DFT (PBEsol) predicts that InTi₂ScN [No. 123] (remark: doubtful: the cell and its end members may not have kept one structure) has a ΔH_mix relative to Ti₃InN (Pm3̄m) and Sc₃InN (Pm3̄m) of 25.12 meV atom⁻¹.